crystal	symmetry	system	functional	result
Ag3O4	-	(010) film, about 9 Å thick, with S for the outermost O	r²SCAN	density of states within about 0.2 eV of the Fermi energy 0.347 states/eV per atom
YbNi2B2C	I4/mmm	-	GGA-PBEsol	density of states within about 0.2 eV of the Fermi energy 0.764 states/eV per atom
Ti2CAs	No. 166	-	r2SCAN+SOC	density of states within about 0.2 eV of the Fermi energy 0.586 states/eV per atom; avg. Fermi velocity v_F 3.563 10⁵ m/s
MnIrCoAl	No. 216	(110) face, film 10.3 angstroms in thickness	MGGAC	density of states within about 0.2 eV of the Fermi energy 0.588 states/eV per atom; DOS spin polarization near E_F 2.74 %; maximum local spin moment 3.896 μB
Rb3O4F	No. 139	(100) face, film 4.0 angstroms in thickness	r2SCAN+D3(BJ)	density of states within about 0.2 eV of the Fermi energy 1.524 states/eV per atom
Ir2In3	-	thin (0001)-oriented layer, ~11 Å thick	v2-sregTM	density of states within about 0.2 eV of the Fermi energy 0.548 states/eV per atom
FePt2Ni	No. 119	-	GGA-PBEsol	density of states within about 0.2 eV of the Fermi energy 1.034 states/eV per atom; avg. Fermi velocity v_F 2.482 10⁵ m/s; DOS spin polarization near E_F -46.48 %; isotropic shear modulus μ (Hill approximation) 87.06 GPa; Young's modulus (Voigt–Reuss–Hill average) 233.2 GPa; elastic stiffness c11 304.7 GPa
VMoP2	No. 164	(10-10) face, film 8.1 angstroms in thickness	MS1	density of states within about 0.2 eV of the Fermi energy 0.676 states/eV per atom
NbMoN	P4/nmm	-	HISS	density of states within about 0.2 eV of the Fermi energy 0.239 states/eV per atom
Ba2LaAu	No. 99	(110) face, film 8.3 angstroms in thickness	GGA-PBEsol	density of states within about 0.2 eV of the Fermi energy 1.395 states/eV per atom
Sc4Pt2Ag	R-3m	(10-11) surface, 11.8 Å film	GGA-PBEsol	density of states within about 0.2 eV of the Fermi energy 0.910 states/eV per atom
CaRuB	No. 129	(101) face, film 10.6 angstroms in thickness	r2SCAN+SOC	density of states within about 0.2 eV of the Fermi energy 0.474 states/eV per atom
ScPd2Pb	Fm-3m	(110) surface, 7.0 Å film	HSE06	density of states within about 0.2 eV of the Fermi energy 0.377 states/eV per atom
MgPd3Cu2	-	thin (10-10)-oriented layer, thickness ≈ 7 Å, indexed as {211} in the underlying cubic cell, Au substituted for the outermost Cu	r²SCAN	density of states within about 0.2 eV of the Fermi energy 0.283 states/eV per atom
CaAgGe2	No. 62	(001) face, film 11.1 angstroms in thickness	GGA-PBEsol	density of states within about 0.2 eV of the Fermi energy 0.301 states/eV per atom
Mo2CoNi2Si4	P-3m1	(11-20) surface, 5.6 Å film	HSEsol	density of states within about 0.2 eV of the Fermi energy 0.354 states/eV per atom